Simulation summary

Formula; Space group; Case; Method; Remark; Result
Ba2TiSnO6; Pmm2; -; DFT (PBEsol); doubtful; directionally averaged hole effective mass (harmonic mean) 1.066 m_0
LiLaHfZrO6; I-4; -; DFT (PBE); -; directionally averaged hole effective mass (harmonic mean) 1.163 m_0
ZnBi2GeO6; R3; on the lattice of ZnBi2SnO6; DFT (r2SCAN); -; directionally averaged hole effective mass (harmonic mean) 2.140 m_0
Cd2HfPbO6; I4/m; -; mBJ; -; directionally averaged hole effective mass (harmonic mean) 3.172 m_0
BN; P-6m2; +2% biaxial strain in the (0001) plane, other dimensions held; DFT-LDA; doubtful; directionally averaged hole effective mass (harmonic mean) 0.939 m_0
ordered InSe0.25S0.75; P3m1; -; PBE+D3(BJ); -; directionally averaged hole effective mass (harmonic mean) 0.225 m_0
YInN2; P3m1; -; RPBE; doubtful; directionally averaged hole effective mass (harmonic mean) 2.443 m_0
ordered Ge0.5Si0.5O2; P6_3; -1.5% uniaxial strain along [0001]; DFT (PBEsol); -; "directionally averaged hole effective mass (harmonic mean) 2.104 m_0; energy relative to the unstrained structure 2.079 meV per atom; σ (uniaxial, tension positive) -2.611 GPa"
ordered Ga0.75Al0.25As; R3m; +1.5% uniaxial strain along [1-100]; DFT (PBEsol); -; "directionally averaged hole effective mass (harmonic mean) 0.090 m_0; energy relative to the unstrained structure 1.674 meV per atom; σ (uniaxial, tension positive) 1.647 GPa"
ordered Hg0.25Zn0.75Te; Amm2; -3% uniaxial strain along [010]; DFT-LDA; -; "directionally averaged hole effective mass (harmonic mean) 0.152 m_0; energy relative to the unstrained structure 5.295 meV per atom; σ (uniaxial, tension positive) -1.965 GPa"
GeSi2N4; Pm; at 6 GPa; GFN1-xTB (tight binding); -; directionally averaged hole effective mass (harmonic mean) 2.036 m_0
ZnSiO3; Imm2; -1.2% uniaxial strain along [100]; DFT (PBEsol); -; "directionally averaged hole effective mass (harmonic mean) 0.978 m_0; energy relative to the unstrained structure 1.751 meV per atom; σ (uniaxial, tension positive) -5.076 GPa"
CdPbSe2; P3m1; -; optB88-vdW; doubtful; directionally averaged hole effective mass (harmonic mean) 0.612 m_0
TiGeO4; P2_1/c; -; LAK; -; directionally averaged hole effective mass (harmonic mean) 1.733 m_0
ordered ScIn0.5Ga0.5O3; R3; +0.5% biaxial strain in the (0001) plane; DFT (PBE); doubtful; directionally averaged hole effective mass (harmonic mean) 2.813 m_0
BiGaS2Te; Imm2; -; mBJ; -; directionally averaged hole effective mass (harmonic mean) 1.643 m_0
ordered PbHf0.5Ti0.5O3; Fm-3m; +1% biaxial strain in the (001) plane; mBJ; -; directionally averaged hole effective mass (harmonic mean) 0.545 m_0
ZnSnO2; P4mm; -; DFT-LDA; -; directionally averaged hole effective mass (harmonic mean) 0.617 m_0
ordered Ba1.5Sr0.5OI2; Cm; -; DFT (PBE); doubtful; directionally averaged hole effective mass (harmonic mean) 1.387 m_0
high quartz (SiO2); -; +1% uniaxial strain along [1-100]; GLLB-SC; doubtful; directionally averaged hole effective mass (harmonic mean) 3.128 m_0
PbGe4Se3Te2; R3m; +1.2% biaxial strain in the (0001) plane; DFT (r2SCAN); -; "directionally averaged hole effective mass (harmonic mean) 0.300 m_0; energy relative to the unstrained structure 1.928 meV per atom; ⟨σ_∥⟩ (tension positive) 0.993 GPa"
Ba3ZrTi2O9; Cmmm; +0.8% uniaxial strain along [100]; DFT (PBE); -; "directionally averaged hole effective mass (harmonic mean) 1.317 m_0; energy relative to the unstrained structure 0.620 meV per atom; σ (uniaxial, tension positive) 1.985 GPa"
ScGe2SbTe5; P3m1; +1% biaxial strain in the (0001) plane, other dimensions held; rev-vdW-DF2; -; "directionally averaged hole effective mass (harmonic mean) 0.151 m_0; energy relative to the unstrained structure 1.710 meV per atom; ⟨σ_∥⟩ (tension positive) 0.975 GPa"
ordered SnZr0.5Ti0.5O3; R3m; -; SCAN; -; directionally averaged hole effective mass (harmonic mean) 0.776 m_0
TiSiC2; P3m1; at 12 GPa; DFT (PBE); doubtful; directionally averaged hole effective mass (harmonic mean) 1.468 m_0
Y3In2AlN6; P4mm; -; DFT (r2SCAN); doubtful; directionally averaged hole effective mass (harmonic mean) 0.840 m_0
Li2CaSiO4; I-42m; at 2.5 GPa; DFT (PBEsol); doubtful; directionally averaged hole effective mass (harmonic mean) 2.016 m_0
LaYAl2O6; R32; -1.5% biaxial strain in the (0001) plane; DFT-LDA; -; directionally averaged hole effective mass (harmonic mean) 1.649 m_0
ScIn3Al2N6; Cm; -; DFT (PBEsol); doubtful; directionally averaged hole effective mass (harmonic mean) 0.475 m_0
ordered Sn0.75Ge0.25O; Cm; at 2 GPa; rev-vdW-DF2; -; directionally averaged hole effective mass (harmonic mean) 0.981 m_0
TlSbO2; P4mm; -; DFT (PBE); -; directionally averaged hole effective mass (harmonic mean) 0.779 m_0
Li8PbGeO8; Amm2; -; DFT-LDA; doubtful; directionally averaged hole effective mass (harmonic mean) 1.329 m_0